[PBEsol on HSE06 geometries] alpha-quartz GeO2 (space group P3121), N on O's site next to Y on Ge's site, charge +1, spin 1/2, about C1 symmetry, nucleus: Ge with 3 O at 1.73 to 1.79 Å and 1 N at 1.89 Å, part of the defect, 1.89 Å from the atom with the most spin (remark: a lower, rearranged state exists): ⁷³Ge quadrupolar coupling constant = 26.8 MHz, Voronoi spin population of the atom = 0.004 electrons